formula; case; functional; remark; net Ru growth per cycle (100 °C) [atoms/nm²]; net Ru growth per cycle (200 °C) [atoms/nm²]; net Ru growth per cycle (300 °C) [atoms/nm²]; net Ru growth per cycle (400 °C) [atoms/nm²]
thermal ALD recipe for Ru on Ru(10-11) that doses (η4-buta-1,3-diene)(η6-ethylbenzene)ruthenium(0), O3 and H2 in that order; doses: 10 Pa for 2 s then 100 Pa for 10 s then 100 Pa for 10 s, with 5 s purges, PhEt: ethylbenzene; a mean-field microkinetic model on optB88-vdW//rev-vdW-DF2 (worse than guessing on published processes); "this model missed its lab check; the precursor already loosens a ligand as it lands; the model has no sink for the precursor's carbon, so any that stays limits growth; saturation is unsure, as dense layers rebuild the surface; self-limited growth"; 1.3; 1.9; 2.4; 3.1